We ran DFT-r2SCAN on cubic Zn4B6O13 (space group #217) (at 600 K) and found that its lattice heat conductivity is 13 W m-1 K-1, its lattice thermal conductivity κ_L for 100 nm grains is 6.7 W m-1 K-1, its phononic thermal diffusivity is 3.4 mm²/s and its C_v-weighted anharmonic phonon linewidth as % of frequency is 1.9. When 193Ir Mössbauer spectroscopy of rhombohedral erbium iridium iodide Er7IrI12 (space group #148) is calculated with r2SCAN+rVV10, the Mössbauer quadrupole splitting of iridium is -0.77 mm/s, the zz component of the Ir electric-field-gradient tensor in its principal axis system is -5.02 ×10²¹ V/m² and the Ir quadrupolar asymmetry parameter η_Q is 0.00.